Computed values

According to HSE06@PBE, ordered Cd0.25Zn0.75Se0.5Te0.5 (P-4m2, #115) has a calculated band gap of 1.50 eV. At the HSE06 hybrid DFT level, anatase-type ZrO2 (-1% biaxial strain in the (110) plane) shows a calculated band gap of 5.54 eV. In experiments on unstrained ZrO2 (phase not stated), the band gap is 5.8 eV. According to HSEsol, cuprite (Cu2O) (-1.2% biaxial strain in the (111) plane) has a calculated band gap of 2.00 eV. In the lab, unstrained Cu2O (Pn-3m) shows a band gap of 2.1 eV (298 K). According to DFT (PBE), a two-dimensional crystal of As2S3 (on the lattice of As2Se3) has a calculated band gap of 0.76 eV. According to DFT-LDA, ZnGeO2 (Pnma, #62) (on the lattice of SnGeO2) has a calculated band gap of 1.26 eV. According to HSE06+D3(BJ), ordered Sn0.25Ge0.25Si0.5O2 (Pmmm, #47) has a calculated band gap of 4.27 eV. At the DFT (PBE) level, FeCoNi2B4 (Pmm2, #25) (Pmm2 order with 20% unlike pairs) shows a calculated band gap of 0.00 eV. According to HSE06@PBE, BaH2 (Pnma, #62) has a calculated band gap of 3.79 eV. According to r2SCAN meta-GGA, Pd2NiSi6 (I4/mmm, #139) has a calculated band gap of 0.00 eV. According to HSE06@PBE, SnSi5C6 (P3m1, #156) (+2% uniaxial strain along [0001]) has a calculated band gap of 1.68 eV. According to DFT-LDA, Sb4SeTe5 (R-3m) (-0.75% biaxial strain in the (001) plane) has a calculated band gap of 0.00 eV. At the HSEsol level, In2NAs (P-4m2, #115) (on the lattice of In2NP) shows a calculated band gap of 0.00 eV.